Compound; Symmetry; Case; Functional; E_cleav [meV/Å²]; Tensile surface stress τ averaged over in-plane directions [N/m]
NbNiTe5; Cmcm; (010) surface, ending in Te over 4 Te; r2SCAN+rVV10; 24.8; 0.1
Bi₆GeSe₁₀ (0001); #166; Se-terminated, with Bi, Se, Bi, Se, Se, Bi, Se and Ge beneath; r2SCAN+rVV10; 19.2; 0.2
1T-PtS₂ (0001); -; S-terminated, with Pt beneath; r2SCAN+rVV10; 24.2; 0.6
MoO3; Cmcm; (010) surface, ending in O over Mo; r2SCAN+rVV10; 24.6; 0.4